Computed values

compound; method; result
PrN(100) [Fm3̄m]/InP(100) [F4̄3m]; r2SCAN+rVV10; "shortest interfacial contact distance 1.72 Å; interface dipole -1.68 eV"
I-4 Hg2GeSe4(001) on Fd-3m Si(100); r2SCAN+rVV10; "shortest interfacial contact distance 2.25 Å; interface dipole 0.199 eV"
Cu(100) [Fm3̄m]/Cs₂PtC₂(112̄0) [P3̄m1]; r2SCAN+rVV10; "shortest interfacial contact distance 2.43 Å; interface dipole 2.85 eV"
P63/mmc C(0001) on I41/amd TiO2(101); r2SCAN+rVV10; "shortest interfacial contact distance 2.96 Å; interface dipole -1.01 eV"
SrZnO₂(100) [Pnma]/Si(111) [Fd3̄m], fit 2; r2SCAN+rVV10; shortest interfacial contact distance 1.62 Å
Pb(111) [Fm3̄m]/GdInO₃(112̄0) [P6₃cm]; r2SCAN+rVV10; "shortest interfacial contact distance 2.34 Å; interface dipole 0.239 eV"
Ta₃N₅(001) [Cmcm]/BaAu₂P₄(111) [Fddd]; r2SCAN+rVV10; "shortest interfacial contact distance 1.69 Å; interface dipole -0.240 eV"
P6/mmm NdGa2(10-11) on I-42m Cu2CdSiTe4(110), fit 2; r2SCAN+rVV10; "shortest interfacial contact distance 2.38 Å; interface dipole -1.08 eV"
Fm-3m TiN(100) on P63mc InN(11-20); r2SCAN+rVV10; "shortest interfacial contact distance 1.87 Å; interface dipole -1.61 eV"
ThTe(100) [Pm3̄m]/Ca₄Bi₂O(001) [I4/mmm]; r2SCAN+rVV10; "shortest interfacial contact distance 3.29 Å; interface dipole 1.31 eV"
LaRh₂(111) [Fd3̄m]/HgCdTe₂(001) [P4̄m2] [zincblende (100)]; r2SCAN+rVV10; "shortest interfacial contact distance 2.56 Å; interface dipole -1.32 eV"
LaMg₃(110) [Fm3̄m]/YAlO₃(001) [Pnma]; r2SCAN+rVV10; "shortest interfacial contact distance 2.10 Å; interface dipole 0.540 eV"
Ti₈C₅(0001) [R3̄m]/BaCO₃(100) [Pnma], fit 2; r2SCAN+rVV10; "shortest interfacial contact distance 1.27 Å; interface dipole 2.24 eV"
NiB(110) [Cmcm]/MnTe(0001) [P6₃/mmc], fit 3; r2SCAN+rVV10; "shortest interfacial contact distance 2.25 Å; interface dipole -0.598 eV"
Al(110) [Fm3̄m]/YNbO₄(010) [C2/c]; r2SCAN+rVV10; "shortest interfacial contact distance 1.82 Å; interface dipole 0.600 eV"
PtSn(101̄0) [P6₃/mmc]/LaScO₃(100) [Pnma]; r2SCAN+rVV10; "shortest interfacial contact distance 2.13 Å; interface dipole 1.51 eV"
Fm-3m Ag(111) on R3m KNO3(11-20); r2SCAN+rVV10; "shortest interfacial contact distance 2.68 Å; interface dipole 0.789 eV"
Fm-3m Cu(100) on P42/mnm CoF2(100); r2SCAN+rVV10; "shortest interfacial contact distance 2.02 Å; interface dipole -0.998 eV"
ScSb(100) [Fm3̄m]/RbDyS₂(0001) [R3̄m]; r2SCAN+rVV10; "shortest interfacial contact distance 3.79 Å; interface dipole 2.42 eV"
TaO₂(100) [P4₂/mnm]/AlAsO₄(0001) [P3₁21]; r2SCAN+rVV10; "shortest interfacial contact distance 1.76 Å; interface dipole 0.981 eV"
TbTe(100) [Fm3̄m]/AlGaAs₂(100) [P4̄m2] [zincblende (110)]; r2SCAN+rVV10; "shortest interfacial contact distance 2.70 Å; interface dipole -1.45 eV"
YH₂(111) [Fm3̄m]/Gd₂O₃(110) [Ia3̄], fit 2; r2SCAN+rVV10; "shortest interfacial contact distance 2.23 Å; interface dipole 1.40 eV"
ErMg(111) [Pm3̄m]/CaAl₄O₇(100) [C2/c]; r2SCAN+rVV10; "shortest interfacial contact distance 2.11 Å; interface dipole 0.684 eV"
Mg(0001) [P6₃/mmc]/BaO₂(001) [I4/mmm]; r2SCAN+rVV10; "shortest interfacial contact distance 1.90 Å; interface dipole 1.36 eV"